Computed values

We ran HSE06 hybrid DFT on W4Rh (I4/m) (remark: doubtful: it includes the strain energy of another functional's geometry) and found that its enthalpy of formation is 0.18 eV atom⁻¹. When Hf2NbTa3C6 (P3m1) is calculated with OFR2, the enthalpy of formation is -0.88 eV atom⁻¹. When CuAu2Fe (P4/mmm) is calculated with DFT (PBEsol), the enthalpy of formation is 0.06 eV atom⁻¹. When Nb2Mg2O7 (C2/m) is calculated with SCAN+rVV10 (remark: doubtful: it includes the strain energy of another functional's geometry), the enthalpy of formation is -3.04 eV atom⁻¹. We ran r²SCAN+SOC on Au2PtMg3 (P4/mmm) and found that its enthalpy of formation is -0.69 eV atom⁻¹. When NiRu3Sc2 (R-3m) is calculated with PET-OMat-S (machine-learned potential), the enthalpy of formation is -0.40 eV atom⁻¹. We ran r2SCAN meta-GGA on Al4N3As (Pmm2) and found that its enthalpy of formation is -1.09 eV atom⁻¹. We ran r2SCAN meta-GGA on Zn4Si3GeN8 (P1) and found that its enthalpy of formation is -0.80 eV atom⁻¹. We ran PET-OMat-S (machine-learned potential) on CaY2Ru (P4/mmm) and found that its enthalpy of formation is -0.19 eV atom⁻¹. When PtYLaGe (Amm2) is calculated with DFT (PBEsol), the enthalpy of formation is -1.00 eV atom⁻¹. We ran r2SCAN meta-GGA on Ru2TaSi (P4/mmm) and found that its enthalpy of formation is -0.55 eV atom⁻¹. When AlIrBe4 (F-43m) is calculated with RPA@r²SCAN, the enthalpy of formation is -0.61 eV atom⁻¹.